Computed values

- SrLaCu2Al12 (#139): r²SCAN density 3.632 g/cm³, mean distance to the closest neighbouring atom 2.644 angstrom, lattice parameter a 6.135 angstrom, unit-cell edge length c 16.46 angstrom, mean bond length between the Al site and its 5 nearest neighbours 2.614 angstrom
- K2CdSnBr6 (#146): optB88-vdW directionally averaged hole effective mass (harmonic mean) 0.840 mₑ
- ScInO3 (#148): PBEsol (remark: without LO-TO splitting) highest phonon wavenumber at q = 0 (without LO–TO splitting) 604 cm⁻¹
- Y2Mn2Ga2B (#12), (100) plane strained biaxially by -0.5%: HSE06 D(E) averaged from about 0.2 eV below to about 0.2 eV above EF 0.349 states/eV per atom, energy difference ΔE with respect to the unstrained lattice 0.501 meV per atom, mean in-plane stress σ∥ (positive = tensile) -1.018 GPa
- Au2Ge (#225): BLYP D(E) averaged from about 0.2 eV below to about 0.2 eV above EF 0.444 states/eV per atom, Fermi-surface average of vF 8.329 10⁵ m/s, Voigt–Reuss–Hill shear modulus 3.17 GPa, VRH-averaged elastic modulus E 9.35 GPa, second-order elastic constant C11 64.48 GPa, second-order elastic constant C12 55.71 GPa
- NbMoRuIr5 (#25): HSE06 (remark: doubtful: it includes the strain energy of another functional's geometry) ΔEf -0.54 eV per atom
- Co3Mn (P-6m2): SevenNet-0 (machine-learned potential) (remark: without LO-TO splitting) highest phonon wavenumber at q = 0 (without LO–TO splitting) 307 cm⁻¹
- In3BP4 (#44): r²SCAN atomic volume 22.9 Å³ per atom
- MgCdTe2 (P1), Cm order with 58% unlike pairs: PBEsol ΔE vs. Pmc21 order -0.479 meV per atom
- MgPtPd2 (#123): PBEsol+DMFT calculated E_gap 0.00 eV
- WV3S2Se6 (#156): HSE06 calculated E_gap 0.00 eV
- BeMg4Se3Te2 (#44): SevenNet-l3i5 (machine-learned potential) Voigt–Reuss–Hill shear modulus 17.82 GPa, VRH-averaged elastic modulus E 46.70 GPa, isotropic Poisson ratio (VRH) 0.310, polycrystalline longitudinal sound velocity 4.242 km s⁻¹, vt (polycrystal) 2.226 km s⁻¹, Debye temperature ΘD from the average sound velocity 245.2 K